| Crystal | Symmetry | Case | Method | ΔEf [eV] |
|---|---|---|---|---|
| Al3 Ca2 Mg1 Pt4 | P-4m2, No. 115 | neutral Ca vacancy, vs. pure elements, 40 atoms/cell | PET-OMAD-S (machine-learned potential) | 3.11 |
| Al3 Ga4 Sr2 Zn1 | P-4m2, No. 115 | neutral Ga vacancy (site 1 of 3), vs. pure elements, 30 atoms/cell | PBEsol | 1.17 |